AMSET without the carriers' screening of phonons (r²SCAN's bands fitted to HSE06's, with spin-orbit coupling) predicts that tetragonal CuZn₂Au₃Si₂Te₈ (P4̄) has a mobility of holes at 600 K by AMSET of 67 cm²/(V s), a peak power factor with holes at 600 K by AMSET of 18.5 μW/(cm K²), a Seebeck coefficient with 10¹⁹ holes per cm³ at 600 K by AMSET of 331 μV/K, a peak figure of merit with holes at 600 K for an assumed lattice of 0.69, a mobility of holes at 600 K by AMSET along the second-best axis of 62 cm²/(V s) and a rate at which polar phonons scatter holes in the pure crystal at 600 K of 57.0 per ps.
AMSET without the carriers' screening of phonons (r²SCAN's bands fitted to HSE06's, with spin-orbit coupling) predicts that rock-salt InN (Fm-3m) has a mobility of holes at 600 K by AMSET of 18 cm²/(V s), a peak power factor with holes at 600 K by AMSET of 87.7 μW/(cm K²), a Seebeck coefficient with 10¹⁹ holes per cm³ at 600 K by AMSET of 585 μV/K, a peak figure of merit with holes at 600 K for an assumed lattice of 2.46, a mobility of holes at 600 K by AMSET along the second-best axis of 18 cm²/(V s) and a rate at which polar phonons scatter holes in the pure crystal at 600 K of 150.4 per ps.
AMSET without the carriers' screening of phonons (r²SCAN's bands fitted to HSE06's, with spin-orbit coupling) gives orthorhombic ordered Cd₀.₅Zn₀.₅Sb (Pca2₁) a mobility of holes at 600 K by AMSET of 150 cm²/(V s), a peak power factor with holes at 600 K by AMSET of 32.7 μW/(cm K²), a Seebeck coefficient with 10¹⁹ holes per cm³ at 600 K by AMSET of 306 μV/K, a peak figure of merit with holes at 600 K for an assumed lattice of 1.04, a mobility of holes at 600 K by AMSET along the second-best axis of 118 cm²/(V s) and a rate at which polar phonons scatter holes in the pure crystal at 600 K of 35.8 per ps.
AMSET without the carriers' screening of phonons (r²SCAN's bands fitted to HSE06's, with spin-orbit coupling) gives alpha-ruthenium tetraphosphide (P2₁/c) (temperature: 600, bands: hse06, carriers: holes, doping: 19) a mobility of holes at 600 K by AMSET of 76 cm²/(V s), a mobility of holes at 600 K by AMSET along the second-best axis of 66 cm²/(V s), a share of polar phonons in the pure crystal's scattering of holes at 600 K of 91 %, a rate at which polar phonons scatter holes in the pure crystal at 600 K of 34.8 per ps, a mobility with 10¹⁹ holes per cm³ at 600 K by AMSET of 59 cm²/(V s) and a conductivity with 10¹⁹ holes per cm³ at 600 K by AMSET of 94 S/cm.
AMSET without the carriers' screening of phonons (r²SCAN's bands fitted to HSE06's, with spin-orbit coupling) predicts that tetragonal Ag₂ZnSiTe₄ (I4̄) (temperature: 600, bands: hse06, carriers: holes, doping: 19) has a mobility of holes at 600 K by AMSET of 50 cm²/(V s), a mobility of holes at 600 K by AMSET along the second-best axis of 46 cm²/(V s), a share of polar phonons in the pure crystal's scattering of holes at 600 K of 91 %, a rate at which polar phonons scatter holes in the pure crystal at 600 K of 62.1 per ps, a mobility with 10¹⁹ holes per cm³ at 600 K by AMSET of 37 cm²/(V s) and a conductivity with 10¹⁹ holes per cm³ at 600 K by AMSET of 59 S/cm.
AMSET without the carriers' screening of phonons (r²SCAN's bands fitted to HSE06's, with spin-orbit coupling) gives rhombohedral KTlBi₂Te₄ (R3̄m) (temperature: 600, bands: hse06, carriers: holes, doping: 19) a mobility of holes at 600 K by AMSET of 10 cm²/(V s), a mobility of holes at 600 K by AMSET along the second-best axis of 15 cm²/(V s), a share of polar phonons in the pure crystal's scattering of holes at 600 K of 96 %, a rate at which polar phonons scatter holes in the pure crystal at 600 K of 209.4 per ps, a mobility with 10¹⁹ holes per cm³ at 600 K by AMSET of 10 cm²/(V s) and a conductivity with 10¹⁹ holes per cm³ at 600 K by AMSET of 30 S/cm.
AMSET without the carriers' screening of phonons (r²SCAN's bands fitted to HSE06's, with spin-orbit coupling) gives tetragonal CuAu₃Ga₃AlTe₈ (P4̄) a mobility of holes at 600 K by AMSET of 73 cm²/(V s), a peak power factor with holes at 600 K by AMSET of 21.2 μW/(cm K²), a Seebeck coefficient with 10¹⁹ holes per cm³ at 600 K by AMSET of 343 μV/K, a peak figure of merit with holes at 600 K for an assumed lattice of 0.81, a mobility of holes at 600 K by AMSET along the second-best axis of 71 cm²/(V s) and a rate at which polar phonons scatter holes in the pure crystal at 600 K of 49.2 per ps.
AMSET without the carriers' screening of phonons (r²SCAN's bands fitted to HSE06's, with spin-orbit coupling) predicts that delafossite CuInO2 (R-3m) has a mobility of holes at 600 K by AMSET of 2 cm²/(V s), a peak power factor with holes at 600 K by AMSET of 10.7 μW/(cm K²), a Seebeck coefficient with 10¹⁹ holes per cm³ at 600 K by AMSET of 599 μV/K, a peak figure of merit with holes at 600 K for an assumed lattice of 0.51, a mobility of holes at 600 K by AMSET along the second-best axis of 3 cm²/(V s) and a rate at which polar phonons scatter holes in the pure crystal at 600 K of 328.0 per ps.
AMSET without the carriers' screening of phonons (r²SCAN's bands fitted to HSE06's, with spin-orbit coupling) gives cubic BaCeAs₂ (Fd3̄m) (temperature: 600, bands: hse06, carriers: holes, doping: 19) a mobility of holes at 600 K by AMSET of 8 cm²/(V s), a mobility of holes at 600 K by AMSET along the second-best axis of 8 cm²/(V s), a share of polar phonons in the pure crystal's scattering of holes at 600 K of 94 %, a rate at which polar phonons scatter holes in the pure crystal at 600 K of 160.6 per ps, a mobility with 10¹⁹ holes per cm³ at 600 K by AMSET of 8 cm²/(V s) and a conductivity with 10¹⁹ holes per cm³ at 600 K by AMSET of 12 S/cm.
AMSET without the carriers' screening of phonons (r²SCAN's bands fitted to HSE06's, with spin-orbit coupling) predicts that rhombohedral CaGe₃Te₄ (R3m) (temperature: 600, bands: hse06, carriers: holes, doping: 19) has a mobility of holes at 600 K by AMSET of 35 cm²/(V s), a mobility of holes at 600 K by AMSET along the second-best axis of 45 cm²/(V s), a share of polar phonons in the pure crystal's scattering of holes at 600 K of 72 %, a rate at which polar phonons scatter holes in the pure crystal at 600 K of 87.2 per ps, a mobility with 10¹⁹ holes per cm³ at 600 K by AMSET of 33 cm²/(V s) and a conductivity with 10¹⁹ holes per cm³ at 600 K by AMSET of 53 S/cm.
AMSET without the carriers' screening of phonons (r²SCAN's bands fitted to HSE06's, with spin-orbit coupling) gives HgAsP (P41212) (temperature: 600, bands: hse06, carriers: holes, doping: 19) a mobility of holes at 600 K by AMSET of 46 cm²/(V s), a mobility of holes at 600 K by AMSET along the second-best axis of 33 cm²/(V s), a share of polar phonons in the pure crystal's scattering of holes at 600 K of 95 %, a rate at which polar phonons scatter holes in the pure crystal at 600 K of 85.0 per ps, a mobility with 10¹⁹ holes per cm³ at 600 K by AMSET of 41 cm²/(V s) and a conductivity with 10¹⁹ holes per cm³ at 600 K by AMSET of 66 S/cm.
AMSET without the carriers' screening of phonons (r²SCAN's bands fitted to HSE06's, with spin-orbit coupling) gives Zn2SbAs (Pca21) (temperature: 600, bands: hse06, carriers: holes, doping: 19) a mobility of holes at 600 K by AMSET of 197 cm²/(V s), a mobility of holes at 600 K by AMSET along the second-best axis of 125 cm²/(V s), a share of polar phonons in the pure crystal's scattering of holes at 600 K of 97 %, a rate at which polar phonons scatter holes in the pure crystal at 600 K of 31.0 per ps, a mobility with 10¹⁹ holes per cm³ at 600 K by AMSET of 161 cm²/(V s) and a conductivity with 10¹⁹ holes per cm³ at 600 K by AMSET of 258 S/cm.